Calculated properties

Task: estimate the AM05 result for ZrAgPO₅ (space group C2/c, #15).
Answer: computed largest gap near E_F 3.023 eV and computed highest occupied to lowest unoccupied eigenvalue gap 3.023 eV